First-principles data

formula, case, theory, remark, result
additional F atom in a-W2N, "in one cell, at the most stable site, with nearby atoms W 2.22, W 2.26, N 2.42, N 2.47, N 2.52, W 2.58 Å away, without zero-point energy", RPBE on rescaled r²SCAN geometries, "not checked against measurements; the glass itself settled at a site, which makes this unsure; a most stable site has a host atom moved to another place, and a lower one may have been missed; a learned potential made the glass", "solution energy Es per dissolved atom at the energetically preferred site, from F2 gas -2.33 eV"
additional O atom in a-Ta50Si20N30, "mean over cells, without zero-point energy", RPBE on rescaled r²SCAN geometries, "not checked against measurements; the glass itself settled at a site, which makes this unsure; a learned potential made the glass", incorporation energy per atom at the most stable site (triplet O2 gas reference) -2.76 eV
an extra Cl atom in amorphous MoN, "in one cell, at the most stable site, with nearby atoms Mo 2.54, Mo 2.58, Mo 2.58, N 2.91 Å away, without zero-point energy", DFT (r2SCAN), "not checked against measurements; a site's energy may be too low, if the glass itself settled; a most stable site has a host atom moved to another place, and a lower one may have been missed; a learned potential made the glass", "solution energy Es per dissolved atom at the energetically preferred site, from Cl2 gas -1.45 eV"
additional O atom in a-Ta4N, "in one cell, at the most stable site, with nearby atoms Ta 2.10, Ta 2.11, Ta 2.15, Ta 2.25, Ta 2.60 Å away, without zero-point energy", RPBE on rescaled r²SCAN geometries, not checked against measurements; a learned potential made the glass, incorporation energy per atom at the most stable site (triplet O2 gas reference) -3.55 eV
additional O atom in a-Ta4N5, "in one cell, at the most stable site, with nearby atoms Ta 2.09, Ta 2.10, Ta 2.19 Å away, without zero-point energy", PBEsol on rescaled r²SCAN geometries, not checked against measurements; a learned potential made the glass, incorporation energy per atom at the most stable site (triplet O2 gas reference) -3.93 eV
an extra N atom in amorphous Ti42Si8N50, "in one cell, at the most stable site, with nearby atoms Si 1.72, Ti 2.09, Ti 2.12, Ti 2.27, Ti 2.60 Å away, without zero-point energy", RPBE on rescaled r²SCAN geometries, "not checked against measurements; the glass itself settled at a site, which makes this unsure; a learned potential made the glass", "solution energy Es per dissolved atom at the energetically preferred site, from N2 gas -1.63 eV"
additional O atom in a-TiN, "in one cell, at the most stable site, with nearby atoms Ti 1.91, Ti 1.95, Ti 2.31 Å away, without zero-point energy", RPBE on rescaled r²SCAN geometries, "not checked against measurements; a most stable site has a host atom moved to another place, and a lower one may have been missed; a learned potential made the glass", incorporation energy per atom at the most stable site (triplet O2 gas reference) -4.28 eV
additional O atom in a-Ti35Al15N50, "in one cell, at the most stable site, with nearby atoms Al 1.78, Ti 1.95, Ti 2.37, Ti 2.45 Å away, without zero-point energy", PBEsol on rescaled r²SCAN geometries, "not checked against measurements; a most stable site has a host atom moved to another place, and a lower one may have been missed; a learned potential made the glass", incorporation energy per atom at the most stable site (triplet O2 gas reference) -4.60 eV
an extra Cl atom in amorphous WN, "in one cell, at the most stable site, with nearby atoms W 2.44, W 2.47, W 2.48, N 2.63, N 2.70, N 2.79, W 3.00 Å away, without zero-point energy", RPBE on rescaled r²SCAN geometries, "not checked against measurements; a most stable site has a host atom moved to another place, and a lower one may have been missed; a learned potential made the glass", "solution energy Es per dissolved atom at the energetically preferred site, from Cl2 gas 0.88 eV"
additional F atom in a-TiSi, "in one cell, at the most stable site, with nearby atoms Ti 1.98, Ti 2.12, Ti 2.20, Ti 2.26 Å away, without zero-point energy", DFT (r2SCAN), "not checked against measurements; a most stable site has a host atom moved to another place, and a lower one may have been missed; a learned potential made the glass", "solution energy Es per dissolved atom at the energetically preferred site, from F2 gas -3.23 eV"
an extra B atom in amorphous Ta2N, "mean over cells, without zero-point energy", RPBE on rescaled r²SCAN geometries, not checked against measurements; a learned potential made the glass, "solution energy at the most stable site (per atom, from α-rhombohedral B) -1.37 eV"
additional O atom in a-Mo2C, "mean over cells, without zero-point energy", DFT (r2SCAN), not checked against measurements; a learned potential made the glass, incorporation energy per atom at the most stable site (triplet O2 gas reference) -2.56 eV
additional O atom in a-W4N, "in one cell, at the most stable site, with nearby atoms W 2.05, W 2.06, W 2.10, W 2.16 Å away, without zero-point energy", RPBE on rescaled r²SCAN geometries, not checked against measurements; a learned potential made the glass, incorporation energy per atom at the most stable site (triplet O2 gas reference) -2.37 eV
an extra O atom in amorphous W2C, "in one cell, at the most stable site, with nearby atoms W 2.12, W 2.17, W 2.18, W 2.18, W 2.23 Å away, without zero-point energy", DFT (r2SCAN), not checked against measurements; a learned potential made the glass, incorporation energy per atom at the most stable site (triplet O2 gas reference) -2.43 eV
an extra C atom in amorphous Ti42Si8N50, "in one cell, at the most stable site, with nearby atoms Si 1.89, Si 1.91, Si 1.93, Si 1.94 Å away, without zero-point energy", RPBE on rescaled r²SCAN geometries, "not checked against measurements; a site's energy may be too low, if the glass itself settled; a learned potential made the glass", "solution energy at the most stable site (per atom, from diamond) 0.08 eV"
additional F atom in a-Ta2N, "in one cell, at the most stable site, with nearby atoms Ta 2.14, Ta 2.16, Ta 2.21 Å away, without zero-point energy", RPBE on rescaled r²SCAN geometries, "not checked against measurements; a cell of the glass isn't fully settled; a most stable site has a host atom moved to another place, and a lower one may have been missed; a learned potential made the glass", "solution energy Es per dissolved atom at the energetically preferred site, from F2 gas -3.70 eV"
additional F atom in a-Ru50Ta50, "in one cell, at the most stable site, with nearby atoms Ta 2.09, Ta 2.20, Ta 2.30, Ta 2.42 Å away, without zero-point energy", RPBE on rescaled r²SCAN geometries, not checked against measurements; a learned potential made the glass, "solution energy Es per dissolved atom at the energetically preferred site, from F2 gas -1.89 eV"
additional Cl atom in a-Ta2N, "mean over cells, without zero-point energy", RPBE on rescaled r²SCAN geometries, "not checked against measurements; the glass itself settled at a site, which makes this unsure; a most stable site has a host atom moved to another place, and a lower one may have been missed; a cell of the glass isn't fully settled; a learned potential made the glass", "solution energy Es per dissolved atom at the energetically preferred site, from Cl2 gas -0.39 eV"
an extra H atom in amorphous WSi2, "in one cell, at the most stable site, with nearby atoms W 1.84, W 1.92, Si 2.27 Å away, without zero-point energy", DFT (r2SCAN), not checked against measurements; a cell of the glass isn't fully settled; a learned potential made the glass, "solution energy Es per dissolved atom at the energetically preferred site, from H2 gas 0.07 eV"
additional H atom in a-Ti60Ni40, "in one cell, at the most stable site, with nearby atoms Ti 1.85, Ti 1.87, Ti 1.89, Ti 1.89 Å away, without zero-point energy", PBEsol on rescaled r²SCAN geometries, the same calculation in r2SCAN missed its lab check on diffusion barriers; a learned potential made the glass, "solution energy Es per dissolved atom at the energetically preferred site, from H2 gas -0.91 eV"
an extra O atom in amorphous Ta75Si25, "mean over cells, without zero-point energy", RPBE on rescaled r²SCAN geometries, "not checked against measurements; the glass itself settled at a site, which makes this unsure; a learned potential made the glass", incorporation energy per atom at the most stable site (triplet O2 gas reference) -3.31 eV
additional Cl atom in a-TaN, "in one cell, at the most stable site, with nearby atoms Ta 2.45, Ta 2.53, N 2.58, N 2.74, Ta 2.75, N 2.76, Ta 2.78 Å away, without zero-point energy", PBEsol on rescaled r²SCAN geometries, not checked against measurements; a learned potential made the glass, "solution energy Es per dissolved atom at the energetically preferred site, from Cl2 gas -1.17 eV"
additional O atom in a-W2N, "in one cell, at the most stable site, with nearby atoms W 1.99, W 2.05, W 2.25, N 2.27 Å away, without zero-point energy", RPBE on rescaled r²SCAN geometries, not checked against measurements; a cell of the glass isn't fully settled; a learned potential made the glass, incorporation energy per atom at the most stable site (triplet O2 gas reference) -2.07 eV
additional O atom in a-Ru37Ta37N26, "in one cell, at the most stable site, with nearby atoms Ta 2.05, Ta 2.15, Ta 2.17 Å away, without zero-point energy", RPBE on rescaled r²SCAN geometries, not checked against measurements; a learned potential made the glass, incorporation energy per atom at the most stable site (triplet O2 gas reference) -3.11 eV